{"compound": "one Ta-for-Al substitution 4.7 Å deep in θ-CuAl2(001) with Al termination", "method": "rev-vdW-DF2", "remark": "this method missed its lab check on pure metals", "substitution energy (Ta taken from solid Ta, Al returned to solid Al) [eV]": 0.48}
{"compound": "clean Si0.75Ge0.25(001)-(2×1) strained to Si (−1.0%)", "system": "reaction SiH4(g) → SiH3* + H* (dissociative adsorption; SiH3 goes to the Ge atom and H to the Si atom) at the two atoms of one dimer (bare Si and bare Ge), 2.36 nm² surface cell", "method": "r²SCAN+rVV10", "remark": "not checked against measurements; one random arrangement of the alloy", "adsorption energy before reaction (negative if bound) [eV]": -0.45, "reaction energy (from the separated reactants to the product) [eV]": -1.91}
{"compound": "alpha-quartz SiO2", "space_group": "P3221", "system": "F on O's site, net spin 1 μB at charge 0 and 0 μB at charge -1, in a metastable form at charge -1", "method": "DD-r²SCAN + one-dimensional multiphonon theory with HSE06 coupling", "remark": "one charge is never the lowest (negative U); near or past the s-wave limit, so it only shows fast capture; such values missed their lab check badly, and real capture can be far faster", "direct multiphonon capture cross-section at 300 K (electron capture at charge 0) [cm²]": 5.2e-15}
{"compound": "CCC(C)CCHCO/Ru(10-11)", "method": "rev-vdW-DF2", "net Bader charge on the adsorbate [e]": -2.10, "work function change on adsorption (one adsorbate per 0.93 nm²) [eV]": -0.04, "highest harmonic wavenumber of the adsorbate [cm-1]": 3012}